Simulation summary

r2SCAN+rVV10 gives mercury telluride (space group #205) an energy of formation of -0.12 eV per atom. Experimentally, HgTe (F-43m) has a formation enthalpy of -33.9 kJ/mol (298 K).